HISS run on complex of H with a Si dangling bond (back-bond atoms: Ge, O, Si) near the interface of HfO₂/SiO₂ on Si₀.₇₅Ge₀.₂₅(001) held at the in-plane lattice constant of Si, d = 0.6 Å into Si₀.₇₅Ge₀.₂₅, measured from interface 1 (SiO₂ on the upper (001) face of Si₀.₇₅Ge₀.₂₅) (remark: one site in one model; shallow levels aren't counted; a lower structure may be missing) finished: charge state stable throughout the band gap of Si₀.₇₅Ge₀.₂₅ = 0.00 e
r2SCAN meta-GGA run on an O vacancy near the interface of SiO2 on Si0.75Ge0.25(001) strained to Si, 0.3 Å into the Si0.75Ge0.25 from interface 1, at a site bonded to 2 Si (remark: one site in one model; shallow levels aren't counted) finished: charge state stable throughout the band gap of Si₀.₇₅Ge₀.₂₅ = 0.00 e